Computed values

At the HSE06 with spin-orbit coupling where it matters, averaged at 300 K, over all directions level, Th₂N₂Te (space group I4/mmm) shows an average effective mass of holes with the HSE06 hybrid functional of 0.36 m0.